First-principles data

Calculations on CH3C(O)O adsorbed on Ir(100) with rev-vdW-DF2 yield a minimum bond length from adsorbed-species oxygen to surface iridium of 2.07 Å, a longest intra-adsorbate C-H bond length of 1.10 Å, a C–C bond distance in the adsorbate of 1.50 Å and a C–O bond length in the adsorbate of 1.27 Å.